Relaxed structures from a DFT study of interstitial Al at the C core of the Lomer edge dislocation in SiC (F-43m)

They can include metastable forms and reference structures, such as a clean host or a free molecule. Learned potentials proposed many of the starting structures, and made any amorphous part.

The defect in the dipole's cell (AlC280Si280, charge +2, net moment 1 μB), relaxed in r2SCAN:
561
Lattice="15.3561 -15.482 -1.5404 15.3562 15.482 1.5401 0 0 12.3218" pbc="T T T"
Si 15.322 -13.819 0.003
C 13.92 -12.65 0.002
C 16.968 -12.726 0
Si 15.75 -9.395 0.001
Si 18.827 -9.448 0.001
Si 12.743 -9.311 0.004
Si 9.731 -9.195 0.005
C 20.431 -8.359 0.001
C 14.28 -8.262 0.001
C 17.315 -8.305 0
C 8.187 -8.193 0.001
C 11.273 -8.205 0.002
Si 6.648 -5.158 0.001
Si 9.726 -5.158 0.001
Si 12.736 -5.069 0.001
Si 15.731 -4.989 0.001
Si 18.816 -4.955 -0.001
Si 21.953 -4.918 0.007
Si 25.133 -4.919 0.007
C 8.187 -4.176 0
C 5.176 -4.058 0.001
C 11.198 -4.058 0.001
C 14.167 -3.905 0.001
C 17.219 -3.859 0
C 20.35 -3.787 -0.002
C 26.737 -3.787 -0.002
C 23.544 -3.733 0.019
Si 7.038 -1.039 0
Si 9.338 -1.039 0
Si 4.178 -0.678 0.001
Si 12.198 -0.678 0.001
Si 1.13 -0.584 0.002
Si 15.246 -0.584 0.001
Si 18.333 -0.519 0.006
Si 28.755 -0.519 0.006
Si 21.439 -0.368 0.071
Si 25.646 -0.365 0.07
C 15.067 -14.906 1.541
Si 14.081 -11.56 1.543
Si 17.126 -11.633 1.541
C 18.759 -10.564 1.541
C 15.666 -10.489 1.541
C 12.679 -10.374 1.54
Si 8.187 -7.177 1.542
Si 11.274 -7.181 1.542
Si 14.289 -7.193 1.541
Si 17.324 -7.194 1.54
Si 20.431 -7.214 1.543
Si 23.543 -7.221 1.543
C 6.64 -6.176 1.541
C 9.735 -6.175 1.541
C 12.779 -6.117 1.541
C 15.79 -6.081 1.541
C 18.869 -6.075 1.54
C 21.985 -6.047 1.546
Si 8.188 -3.172 1.541
Si 5.251 -3.015 1.541
Si 11.125 -3.015 1.541
Si 14.039 -2.821 1.541
Si 17.09 -2.76 1.542
Si 20.238 -2.675 1.549
Si 26.849 -2.675 1.549
Si 23.542 -2.537 1.543
C 6.771 -2.048 1.54
C 9.604 -2.048 1.54
C 3.928 -1.758 1.541
C 12.447 -1.758 1.54
C 15.466 -1.67 1.541
C 18.559 -1.611 1.541
C 28.53 -1.61 1.541
Si 6.235 1.433 1.541
Si 10.142 1.432 1.541
Si 3.05 1.596 1.541
Si 13.325 1.596 1.541
Si 16.409 1.664 1.543
C 8.187 2.405 1.541
C 4.778 2.652 1.541
C 11.597 2.653 1.541
C 14.763 2.756 1.541
C 17.81 2.832 1.542
C 20.698 3.046 1.536
C 26.389 3.046 1.536
C 23.543 3.31 1.526
Si 6.621 5.936 1.541
Si 9.754 5.936 1.541
Si 12.903 6.034 1.541
Si 15.98 6.086 1.541
Si 18.986 6.171 1.544
Si 21.998 6.287 1.545
C 8.187 7.104 1.542
C 11.3 7.123 1.541
C 14.415 7.177 1.54
C 17.45 7.22 1.541
C 20.457 7.277 1.542
Si 18.995 10.413 1.541
Si 12.915 10.526 1.539
Si 16 10.492 1.541
C 14.512 11.623 1.541
C 17.564 11.577 1.541
C 21.761 -1.48 1.552
C 25.328 -1.479 1.551
Si 19.418 1.77 1.554
Si 27.668 1.769 1.555
Si 22.244 2.096 1.565
Si 24.842 2.096 1.565
Si 15.32 -13.819 3.081
C 13.919 -12.651 3.081
C 16.968 -12.726 3.081
Si 15.75 -9.395 3.081
Si 18.827 -9.447 3.081
Si 12.74 -9.315 3.081
Si 9.728 -9.204 3.081
C 20.431 -8.358 3.082
C 14.277 -8.264 3.081
C 17.315 -8.305 3.08
C 8.187 -8.197 3.081
C 11.269 -8.209 3.081
Si 6.648 -5.157 3.081
Si 9.726 -5.157 3.081
Si 12.735 -5.068 3.081
Si 15.731 -4.988 3.081
Si 18.816 -4.954 3.082
Si 21.963 -4.89 3.082
Si 25.123 -4.89 3.082
C 8.187 -4.176 3.081
C 5.177 -4.058 3.081
C 11.198 -4.058 3.081
C 14.166 -3.905 3.081
C 17.216 -3.86 3.081
C 20.338 -3.795 3.082
C 26.749 -3.794 3.082
C 23.544 -3.692 3.077
Si 7.038 -1.039 3.081
Si 9.338 -1.039 3.081
Si 4.179 -0.677 3.081
Si 12.197 -0.677 3.081
Si 1.129 -0.583 3.082
Si 15.246 -0.583 3.082
Si 18.345 -0.516 3.084
Si 28.743 -0.516 3.084
Si 21.534 -0.368 3.095
Si 25.552 -0.367 3.095
C 5.896 0.376 3.081
C 10.48 0.376 3.081
C 2.797 0.514 3.081
C 13.578 0.514 3.081
C 16.664 0.576 3.081
C 19.757 0.675 3.082
C 27.331 0.675 3.082
C 22.724 1.06 3.075
C 24.362 1.061 3.075
Si 8.188 3.571 3.081
Si 4.907 3.757 3.081
Si 11.468 3.757 3.081
Si 14.605 3.849 3.081
Si 17.649 3.922 3.083
Si 20.603 4.106 3.085
Si 26.483 4.107 3.084
Si 23.543 4.29 3.082
C 6.595 4.778 3.081
C 9.779 4.778 3.081
C 12.972 4.919 3.081
C 16.064 4.993 3.081
C 19.051 5.108 3.08
C 22.014 5.265 3.078
C 25.072 5.265 3.078
Si 11.3 8.268 3.083
Si 14.406 8.288 3.08
Si 17.442 8.289 3.082
Si 20.457 8.301 3.082
C 9.745 9.436 3.086
C 12.861 9.407 3.08
C 15.941 9.401 3.081
C 18.951 9.365 3.082
Si 14.642 12.721 3.083
Si 17.692 12.661 3.081
C 16.266 13.812 3.081
C 15.067 -14.906 4.621
Si 14.081 -11.559 4.619
Si 17.125 -11.633 4.621
C 18.758 -10.564 4.621
C 15.666 -10.489 4.621
C 12.679 -10.374 4.622
Si 8.187 -7.177 4.62
Si 11.273 -7.181 4.619
Si 14.289 -7.193 4.62
Si 17.324 -7.194 4.621
Si 20.433 -7.209 4.621
Si 23.543 -7.214 4.621
C 6.64 -6.176 4.62
C 9.734 -6.176 4.62
C 12.779 -6.117 4.62
C 15.789 -6.082 4.621
C 18.867 -6.077 4.621
C 21.988 -6.038 4.621
Si 8.187 -3.172 4.621
Si 5.251 -3.015 4.621
Si 11.124 -3.015 4.621
Si 14.039 -2.82 4.621
Si 17.091 -2.759 4.621
Si 20.246 -2.67 4.621
Si 26.841 -2.671 4.621
Si 23.542 -2.538 4.621
C 6.771 -2.048 4.621
C 9.604 -2.048 4.621
C 3.929 -1.758 4.621
C 12.447 -1.758 4.621
C 15.466 -1.67 4.621
C 18.559 -1.612 4.621
C 28.529 -1.611 4.621
C 21.768 -1.482 4.621
C 25.319 -1.482 4.621
Si 6.235 1.433 4.621
Si 10.141 1.433 4.621
Si 3.05 1.597 4.621
Si 13.325 1.597 4.621
Si 16.41 1.664 4.621
Si 19.425 1.764 4.621
Si 27.66 1.764 4.621
Si 22.248 2.088 4.621
Si 24.838 2.089 4.621
C 8.187 2.405 4.621
C 4.778 2.653 4.621
C 11.597 2.653 4.621
C 14.763 2.756 4.621
C 17.812 2.831 4.621
C 20.698 3.047 4.621
C 26.388 3.047 4.621
C 23.543 3.316 4.621
Si 6.622 5.938 4.622
Si 9.754 5.937 4.622
Si 12.903 6.035 4.622
Si 15.98 6.087 4.621
Si 18.99 6.166 4.621
Si 22.002 6.278 4.621
C 8.188 7.105 4.622
C 11.3 7.124 4.622
C 14.415 7.178 4.62
C 17.453 7.218 4.621
C 20.461 7.273 4.621
Si 18.996 10.413 4.621
Si 12.914 10.527 4.622
Si 16 10.493 4.621
C 14.515 11.622 4.621
C 17.565 11.577 4.621
Si 21.534 -0.368 6.147
Si 25.552 -0.367 6.147
Si 15.322 -13.819 6.159
C 13.92 -12.65 6.16
C 16.968 -12.727 6.161
Si 15.751 -9.395 6.161
Si 18.828 -9.447 6.161
Si 12.743 -9.311 6.158
Si 9.731 -9.195 6.157
C 20.431 -8.358 6.16
C 14.28 -8.262 6.16
C 17.315 -8.305 6.162
C 8.187 -8.193 6.16
C 11.273 -8.205 6.16
Si 6.648 -5.158 6.161
Si 9.726 -5.158 6.161
Si 12.735 -5.069 6.161
Si 15.73 -4.989 6.161
Si 18.816 -4.954 6.16
Si 21.963 -4.89 6.16
Si 25.123 -4.89 6.16
C 8.187 -4.177 6.161
C 5.177 -4.058 6.161
C 11.197 -4.058 6.161
C 14.166 -3.906 6.161
C 17.216 -3.86 6.161
C 20.338 -3.795 6.16
C 26.749 -3.794 6.16
C 23.543 -3.692 6.165
Si 7.038 -1.039 6.161
Si 9.338 -1.039 6.161
Si 4.179 -0.677 6.161
Si 12.197 -0.677 6.161
Si 1.129 -0.583 6.161
Si 15.246 -0.583 6.16
Si 18.345 -0.516 6.158
Si 28.743 -0.516 6.158
C 5.896 0.376 6.161
C 10.48 0.375 6.161
C 2.797 0.514 6.161
C 13.578 0.514 6.161
C 16.664 0.576 6.161
C 19.757 0.675 6.159
C 27.331 0.675 6.16
C 22.724 1.06 6.167
C 24.362 1.061 6.167
Si 8.188 3.572 6.161
Si 4.907 3.757 6.161
Si 11.468 3.757 6.161
Si 14.605 3.849 6.161
Si 17.649 3.922 6.159
Si 20.602 4.106 6.157
Si 26.483 4.107 6.157
Si 23.543 4.29 6.16
C 6.595 4.778 6.161
C 9.779 4.778 6.161
C 12.972 4.918 6.161
C 16.064 4.994 6.161
C 19.051 5.108 6.162
C 22.014 5.265 6.164
C 25.072 5.265 6.164
Si 11.298 8.272 6.161
Si 14.406 8.287 6.161
Si 17.442 8.289 6.16
Si 20.457 8.3 6.159
C 9.742 9.444 6.161
C 12.863 9.405 6.161
C 15.941 9.401 6.161
C 18.952 9.365 6.16
Si 14.64 12.722 6.161
Si 17.692 12.661 6.161
C 16.266 13.812 6.161
C 15.067 -14.906 7.702
Si 14.083 -11.559 7.699
Si 17.126 -11.633 7.701
C 18.759 -10.564 7.701
C 15.667 -10.489 7.702
C 12.685 -10.368 7.699
Si 8.187 -7.176 7.701
Si 11.275 -7.18 7.701
Si 14.289 -7.192 7.701
Si 17.325 -7.194 7.702
Si 20.431 -7.214 7.699
Si 23.543 -7.221 7.699
C 6.639 -6.176 7.701
C 9.735 -6.176 7.701
C 12.78 -6.117 7.701
C 15.79 -6.081 7.702
C 18.869 -6.075 7.702
C 21.985 -6.047 7.696
Si 8.188 -3.173 7.701
Si 5.251 -3.015 7.701
Si 11.124 -3.015 7.701
Si 14.039 -2.821 7.701
Si 17.09 -2.76 7.7
Si 20.238 -2.675 7.693
Si 26.849 -2.676 7.693
Si 23.542 -2.537 7.699
C 6.771 -2.049 7.702
C 9.604 -2.048 7.702
C 3.928 -1.758 7.702
C 12.447 -1.758 7.701
C 15.466 -1.67 7.701
C 18.558 -1.611 7.701
C 28.53 -1.611 7.701
C 21.761 -1.48 7.69
C 25.327 -1.479 7.691
Si 6.235 1.433 7.701
Si 10.142 1.432 7.701
Si 3.05 1.596 7.701
Si 13.325 1.596 7.701
Si 16.409 1.664 7.699
Si 19.417 1.77 7.687
Si 27.668 1.77 7.687
Si 22.244 2.096 7.677
Si 24.841 2.097 7.677
C 8.187 2.405 7.702
C 4.778 2.652 7.702
C 11.597 2.653 7.701
C 14.763 2.756 7.701
C 17.81 2.832 7.7
C 20.697 3.046 7.706
C 26.389 3.046 7.706
C 23.543 3.31 7.716
Si 6.622 5.938 7.701
Si 9.753 5.937 7.701
Si 12.903 6.035 7.701
Si 15.979 6.087 7.701
Si 18.986 6.171 7.698
Si 21.998 6.287 7.697
C 8.187 7.105 7.7
C 11.3 7.124 7.7
C 14.415 7.178 7.702
C 17.45 7.22 7.701
C 20.457 7.277 7.7
Si 18.996 10.412 7.701
Si 12.914 10.527 7.7
Si 16 10.493 7.701
C 14.515 11.622 7.701
C 17.565 11.576 7.701
Si 15.324 -13.819 9.242
C 13.921 -12.651 9.242
C 16.968 -12.727 9.242
Si 15.751 -9.395 9.242
Si 18.827 -9.448 9.241
Si 12.744 -9.31 9.242
Si 9.732 -9.194 9.242
C 20.431 -8.359 9.241
C 14.28 -8.262 9.242
C 17.315 -8.305 9.242
C 8.187 -8.194 9.242
C 11.274 -8.205 9.242
Si 6.648 -5.158 9.242
Si 9.726 -5.158 9.242
Si 12.736 -5.069 9.242
Si 15.732 -4.989 9.242
Si 18.816 -4.955 9.243
Si 21.953 -4.919 9.235
Si 25.133 -4.918 9.235
C 8.187 -4.177 9.242
C 5.176 -4.058 9.242
C 11.198 -4.058 9.242
C 14.167 -3.905 9.242
C 17.219 -3.859 9.242
C 20.35 -3.787 9.244
C 26.737 -3.787 9.244
C 23.543 -3.733 9.223
Si 7.038 -1.039 9.242
Si 9.338 -1.039 9.242
Si 4.178 -0.678 9.242
Si 12.198 -0.678 9.241
Si 1.13 -0.584 9.241
Si 15.246 -0.584 9.24
Si 18.333 -0.519 9.236
Si 28.755 -0.519 9.236
Si 21.439 -0.367 9.171
Si 25.646 -0.365 9.172
C 5.895 0.375 9.242
C 10.48 0.375 9.242
C 2.796 0.514 9.242
C 13.579 0.514 9.241
C 16.665 0.577 9.241
C 19.745 0.682 9.237
C 27.342 0.682 9.238
Si 8.188 3.571 9.241
Si 4.907 3.757 9.241
Si 11.468 3.757 9.241
Si 14.604 3.849 9.241
Si 17.647 3.923 9.239
Si 20.594 4.122 9.231
Si 26.492 4.123 9.231
Si 23.543 4.32 9.232
C 6.595 4.778 9.241
C 9.779 4.778 9.241
C 12.971 4.918 9.241
C 16.063 4.993 9.241
C 19.044 5.114 9.239
C 22.008 5.276 9.239
C 25.078 5.276 9.239
Si 11.3 8.268 9.239
Si 14.406 8.288 9.242
Si 17.441 8.289 9.241
Si 20.456 8.301 9.241
C 9.745 9.436 9.237
C 12.861 9.407 9.243
C 15.94 9.401 9.242
C 18.95 9.365 9.241
Si 14.642 12.721 9.24
Si 17.692 12.661 9.241
C 16.266 13.812 9.241
C 22.696 1.067 9.277
C 24.39 1.067 9.277
C 15.067 -14.906 10.782
Si 14.083 -11.559 10.784
Si 17.126 -11.633 10.782
C 18.759 -10.564 10.782
C 15.667 -10.489 10.782
C 12.686 -10.368 10.784
Si 8.187 -7.176 10.783
Si 11.275 -7.18 10.783
Si 14.289 -7.192 10.782
Si 17.324 -7.195 10.782
Si 20.43 -7.217 10.782
Si 23.543 -7.224 10.782
C 6.639 -6.176 10.782
C 9.735 -6.176 10.782
C 12.78 -6.117 10.782
C 15.79 -6.081 10.782
C 18.869 -6.077 10.782
C 21.985 -6.049 10.782
Si 8.188 -3.173 10.782
Si 5.25 -3.015 10.782
Si 11.126 -3.015 10.782
Si 14.043 -2.821 10.782
Si 17.095 -2.762 10.782
Si 20.236 -2.679 10.782
Si 23.541 -2.713 10.782
Si 26.85 -2.681 10.782
C 6.77 -2.048 10.782
C 9.604 -2.049 10.782
C 3.926 -1.758 10.782
C 12.449 -1.758 10.782
C 15.472 -1.67 10.782
C 18.573 -1.607 10.782
C 28.515 -1.606 10.782
C 21.825 -1.424 10.782
C 25.264 -1.422 10.782
Al 23.54 -0.172 10.782
Si 6.235 1.433 10.782
Si 10.142 1.432 10.782
Si 3.05 1.596 10.782
Si 13.325 1.596 10.782
Si 16.406 1.664 10.782
Si 19.413 1.772 10.782
Si 27.672 1.771 10.782
Si 22.22 2.181 10.782
Si 24.865 2.181 10.782
C 8.187 2.405 10.782
C 4.778 2.652 10.782
C 11.597 2.652 10.782
C 14.763 2.756 10.782
C 17.809 2.831 10.782
C 20.672 3.072 10.782
C 26.415 3.072 10.782
C 23.543 3.354 10.782
Si 6.621 5.936 10.781
Si 9.754 5.936 10.781
Si 12.903 6.034 10.781
Si 15.979 6.086 10.782
Si 18.986 6.171 10.782
Si 21.997 6.288 10.782
C 8.187 7.104 10.781
C 11.3 7.123 10.781
C 14.415 7.177 10.782
C 17.45 7.22 10.782
C 20.456 7.277 10.782
Si 18.995 10.413 10.782
Si 12.915 10.526 10.783
Si 15.999 10.492 10.782
C 14.512 11.623 10.782
C 17.564 11.577 10.782
C 5.895 0.376 12.322
C 10.48 0.375 12.322
C 2.796 0.514 12.322
C 13.579 0.514 12.322
C 16.665 0.577 12.322
C 19.745 0.682 12.325
C 27.342 0.682 12.326
C 22.697 1.067 12.287
C 24.39 1.067 12.287
Si 8.188 3.571 12.322
Si 4.907 3.757 12.322
Si 11.468 3.757 12.322
Si 14.605 3.849 12.322
Si 17.647 3.923 12.324
Si 20.594 4.122 12.333
Si 26.492 4.123 12.332
Si 23.543 4.32 12.332
C 6.595 4.778 12.322
C 9.779 4.778 12.322
C 12.971 4.918 12.322
C 16.063 4.993 12.322
C 19.044 5.114 12.324
C 22.008 5.276 12.324
C 25.078 5.276 12.324
Si 11.301 8.265 12.322
Si 14.407 8.287 12.322
Si 17.441 8.289 12.323
Si 20.456 8.301 12.323
C 9.745 9.434 12.322
C 12.862 9.406 12.322
C 15.94 9.401 12.322
C 18.95 9.365 12.322
Si 14.636 12.719 12.322
Si 17.689 12.66 12.322
C 16.26 13.812 12.322
